Within r2SCAN, Li4SrP2 [R-3m, #166] is found to have a volume of 17.8 Å³ per atom.
RbFeO2 [P41212] was studied in r2SCAN+U, where its formation energy equals -1.77 eV per atom.
Ti6PtGe [Pm-3, #200] was studied in PBEsol, where its volume equals 15.4 Å³ per atom.
Experimentally, MgSO4·5H2O (P-1) has a density of 1.904 g/cm³ (pentahydrite, X-ray). pentahydrite (MgSO4·5H2O) was studied in r2SCAN+D3, where its density equals 1.99 g/cm³ and its energy above competing phases equals 1 meV/atom.
Within PBE, Sr2GaTaO6 [I4/m] is found to have a density of 6.87 g/cm³, an energy above competing phases of 1 meV/atom and a cohesive energy of 6.02 eV/atom.
Within r2SCAN, BaPt2Bi [P63/mmc, #194] is found to have a density of 11.17 g/cm³, an energy above competing phases of 159 meV/atom, a cohesive energy of 4.52 eV/atom and a states at Fermi level of 0.41 per eV per atom.
Within PBE, VSb2O5 [C2/c, #15] is found to have a largest atomic moment of 0.61 μB, a magnetisation of 0.00 T and a lead of parallel spins over the best other order of -16 meV per magnetic atom.
Within rev-vdW-DF2, COS [R3m, #160] is found to have a net magnetic moment of 0.00 μB per atom.
Within r2SCAN, La2GaPS6 [Pc, #7] is found to have a volume of 23.6 Å³ per atom.
Experiment gives AgI (wurtzite, P63mc) a band gap of 2.8 eV (300 K). NaCl-type AgI was studied in HSE06, where its calculated band gap equals 1.74 eV.
YInTe2 [R-3m, #166] was studied in HSE06, where its calculated least direct gap equals 1.43 eV, its density equals 5.58 g/cm³ and its energy above competing phases equals 17 meV/atom.
Within r2SCAN, ThGeTe [I4/mmm] is found to have a shear modulus of 46.3 GPa and a Young's modulus of 116 GPa.
Within r2SCAN, RaAc2AgO5 [P4/mbm, #127] (remark: the magnetic order is undecided) is found to have a largest atomic moment of 0.40 μB, a magnetisation of 0.07 T and a lead of parallel spins over the best other order of 0.0 meV per magnetic atom.
Within r2SCAN+rVV10, Lu3InSe6 [P21/m, #11] is found to have a formation energy of -1.70 eV per atom.
Within HSE06, K4WO4Te [Cm, #8] is found to have a calculated band gap of 2.99 eV.
Within PBE0, Ba5Pb11F32 [Pm, #6] is found to have a calculated least direct gap of 6.80 eV, a density of 7.21 g/cm³ and an energy above competing phases of 20 meV/atom.
Within r2SCAN+rVV10, TlSbTe2 [P-3m1, #164] is found to have a formation energy of -0.22 eV per atom.
CrO [Cmcm, #63] was studied in r2SCAN+U, where its volume equals 11.9 Å³ per atom.
Y2NbReN6 [Pc, #7] was studied in r2SCAN, where its net magnetic moment equals 0.00 μB per atom.
Nb6Fe16Al4Si3 [I4/mmm] was studied in r2SCAN, where its net magnetic moment equals 0.00 μB per atom.
Within r2SCAN+D4, Bi2Sb2Te3 [R-3m, #166] is found to have a calculated band gap of 0.00 eV.
Within r2SCAN+U, ordered VI0.5Br2.5 [Cm, #8] (remark: the magnetic order is undecided) is found to have a largest atomic moment of 1.88 μB, a magnetisation of 0.19 T and a lead of parallel spins over the best other order of 0.0 meV per magnetic atom.
Within PBEsol, K6MgBi3 [P63/mmc, #194] is found to have a net magnetic moment of 0.00 μB per atom.
Within PBE, KBBr4 [Ama2, #40] is found to have a net magnetic moment of 0.00 μB per atom.
LiBiO2 [P4mm, #99] was studied in rev-vdW-DF2, where its formation energy equals -1.53 eV per atom.
Within r2SCAN0, ordered Rb0.2Li0.8F [I41/amd, #141] is found to have a calculated band gap of 11.08 eV.
LiCaAs [Pnma] was studied in HSE06, where its net magnetic moment equals 0.00 μB per atom.
ThFeC [P42/mmc, #131] was studied in r2SCAN, where its spin polarisation of a current along its best direction equals 0.0 %, its largest altermagnetic splitting equals 0.00 eV and its mean altermagnetic splitting equals 0.000 eV.
Y2NiSi3 [P6/mmm, #191] was studied in r2SCAN, where its formation energy equals -0.90 eV per atom.
Within r2SCAN+U, MgMnSi2O6 [C2/c, #15] is found to have a largest atomic moment of 4.20 μB, a magnetisation of 0.00 T and a lead of parallel spins over the best other order of -4 meV per magnetic atom.
Within r2SCAN+U, Li4CrF7 [F-43m, #216] (remark: the magnetic order is undecided) is found to have a largest atomic moment of 2.44 μB, a magnetisation of 0.25 T and a lead of parallel spins over the best other order of 0.0 meV per magnetic atom.
Cs2Cr3Se4 [Fmm2] was studied in PBE, where its volume equals 30.8 Å³ per atom.